Computed values

Ti$_3$VCN$_3$ [R3m], (11$\bar{2}$0) face, 4.4 Å film by DFT-r2SCAN → D(E) averaged from about 0.2 eV below to about 0.2 eV above E$_F$ 0.510 states/eV per atom
MgZrAl [P-62m], (10-10) surface, 13.6 Å film by mTASK → D(E) averaged from about 0.2 eV below to about 0.2 eV above E$_F$ 0.673 states/eV per atom
RuBiO$_4$ [P2$_1$/c], (001) face, 11.0 Å film by BEEF-vdW → D(E) averaged from about 0.2 eV below to about 0.2 eV above E$_F$ 0.517 states/eV per atom
LaPdZnGa$_2$ [I$\bar{4}$m2] by r2SCAN+SOC → D(E) averaged from about 0.2 eV below to about 0.2 eV above E$_F$ 0.617 states/eV per atom
TaNbAgS$_4$ [P3m1], 2D sheet, 2 layers by HSE03+SOC → D(E) averaged from about 0.2 eV below to about 0.2 eV above E$_F$ 0.326 states/eV per atom
CrIr$_3$ [Pm$\bar{3}$m], (111) face, 8.7 Å film by BLYP → D(E) averaged from about 0.2 eV below to about 0.2 eV above E$_F$ 1.114 states/eV per atom, DOS spin polarization near E$_F$ 12.62 %, largest local magnetic moment (spin contribution) 2.188 μ_B
U2SbN2 [P-3m1] by DFT (LDA) → D(E) averaged from about 0.2 eV below to about 0.2 eV above E$_F$ 1.938 states/eV per atom, DOS spin polarization near E$_F$ 59.76 %, largest local magnetic moment (spin contribution) 1.008 μ_B
Zr$_2$TiVN$_4$ [R3m], (11$\bar{2}$0) face, 6.2 Å film by optPBE-vdW → D(E) averaged from about 0.2 eV below to about 0.2 eV above E$_F$ 0.565 states/eV per atom
Ti5Co3Al2 [P4/mmm], (110) surface, 6.1 Å film by DFT-r2SCAN (remark: doubtful) → D(E) averaged from about 0.2 eV below to about 0.2 eV above E$_F$ 0.631 states/eV per atom, DOS spin polarization near E$_F$ 11.25 %, largest local magnetic moment (spin contribution) 1.492 μ_B
LaPtPdAl$_2$ [P4/nmm], (100) face, 8.7 Å film by DFT-r2SCAN → D(E) averaged from about 0.2 eV below to about 0.2 eV above E$_F$ 0.691 states/eV per atom
Ca$_2$Au$_6$Sb [P$\bar{3}$m1], (10$\bar{1}$0) face, 16.5 Å film by DFT-PBEsol → D(E) averaged from about 0.2 eV below to about 0.2 eV above E$_F$ 0.343 states/eV per atom
ZrTiPdIn [P4mm] by MGGAC → D(E) averaged from about 0.2 eV below to about 0.2 eV above E$_F$ 0.996 states/eV per atom, average Fermi velocity 2.675 10⁵ m/s
Co$_4$Ni, (110)-oriented slab, about 8 Å thick ({210} on the underlying cubic axes), with Ru for the outermost Co by DFT-PBEsol → D(E) averaged from about 0.2 eV below to about 0.2 eV above E$_F$ 1.373 states/eV per atom, DOS spin polarization near E$_F$ -19.22 %, largest local magnetic moment (spin contribution) 1.711 μ_B
Nb$_6$MoRu [I4/mmm], (100) face, 6.8 Å film by DFT-HSE06 (remark: doubtful) → D(E) averaged from about 0.2 eV below to about 0.2 eV above E$_F$ 0.773 states/eV per atom
HfTiInN [P$\bar{3}$m1], (10$\bar{1}$0) face, 8.2 Å film by optB88-vdW → D(E) averaged from about 0.2 eV below to about 0.2 eV above E$_F$ 0.846 states/eV per atom
Ti$_5$Si [R32], (10$\bar{1}$0) face, 8.6 Å film by BEEF-vdW → D(E) averaged from about 0.2 eV below to about 0.2 eV above E$_F$ 1.301 states/eV per atom